formula  symmetry  case  theory  remark  WF [eV]
(100)-oriented LaPd7As2 surface  #139  slab thickness = 8.3 Å  PBEsol  -  4.2
(110)-oriented Mg5Pd4Sn surface  #123  slab thickness = 4.4 Å  HSE06  -  4.0
(11-20)-oriented BaAu3Si surface  #160  slab thickness = 10.1 Å  LDA  doubtful: the cells may differ in a second way, such as a distortion that only some of them made, so their differences needn't come from the stated change  3.6
Hf2TaSe6  -  Ta_Hf[0] defect in a sheet, supercell of 36 atoms  r²SCAN+SOC  -  5.1
(110)-oriented TiCoAgAl surface  #99  slab thickness = 12.1 Å  HSE06  -  4.2
(001)-oriented Pt2NiCu3 surface  #141  slab thickness = 11.0 Å  r²SCAN+rVV10  -  5.3
SrMgZn  -  (001)-oriented slab, slab thickness of about 8 Å, indexed in the ordered cell, Sr atoms nearest the surface replaced with Ca  LDA+U  doubtful  2.7
(11-20)-oriented Ir3Pt surface  #166  slab thickness = 8.2 Å  HSE03  -  5.0
Sc2Sb2Se3Te3  -  Pb_Sb defect (3-fold site) in a sheet, 12.5% Pb-doped  v2-sregTM  doubtful  5.1
Zr6CuTe2  P-62m  (10-10) surface, 6.6 Å film  optPBE-vdW  -  3.7
(110)-oriented TaWN2 surface  #36  slab thickness = 4.1 Å  r²SCAN+SOC  -  3.5
(100)-oriented MgPt2Al surface  #139  slab thickness = 8.2 Å  LDA  -  4.7
(010)-oriented Ti3Mo5 surface  #12  slab thickness = 9.0 Å  r²SCAN  -  4.6
(0001)-oriented Mn3C2 surface  #167  slab thickness = 8.8 Å  r²SCAN  -  4.9
Sc3Ru2Au  P4/mmm  (101) surface, 12.3 Å film  PBEsol  -  3.4
Co4ZnAl5  P4/mmm  (110) surface, 4.0 Å film  BEEF-vdW  -  4.9